Calculations on Rb$_2$K$_2$CdAs$_2$ (R$\bar{3}$m) with r²SCAN+rVV10 shifted to the HSE06 gap yield an ordinary index n$_o$ at 589 nm (E ⊥ c) of 2.51 and a RI at 589 nm (along c) of 3.61.
With r2SCAN meta-GGA, we obtain for Sr$_2$Ir$_3$Ga$_9$ (C2/c) a Sr-4d N(E$_F$) per eV per Sr atom of 0.41, an Ir-5d N(E$_F$) per eV per Ir atom of 0.38, a Ga-4s N(E$_F$) per eV per Ga atom of 0.035 and a Ga-4p N(E$_F$) per eV per Ga atom of 0.24.
With r²SCAN+rVV10, we obtain for Rb$_2$Sc$_2$Bi$_2$S (I4/mmm) a solar absorptance of an opaque sample of 65 %, a visible light transmission (VLT) through a 10 nm film of 40 %, a hyperbolic bandwidth of 0.00 eV and an absorptive part ε$_2$ of the interband dielectric function averaged from 800 to 2500 nm of 6.0.
With r²SCAN+rVV10 shifted to the HSE06 gap, we obtain for CdAt2 (P-3m1) an ordinary index n$_o$ at 589 nm (E ⊥ c) of 2.75 and a RI at 589 nm (along c) of 2.74.